Calculated properties

LaCeCu2Sn2 (space group P-3m1) was studied in MACE-MPA-0 (machine-learned potential), where its compression modulus equals 57 GPa.
Within MACE-MPA-0 (machine-learned potential), InGaY2N4 (space group Pm) is found to have a compression modulus of 100 GPa.